Simulation summary

Formula; Symmetry; Method; Volume [Å³ per atom]
niobium diphosphide; C2/m; r²SCAN; 16.1
Sn2InKS6; Cmcm; r2SCAN+rVV10; 27.6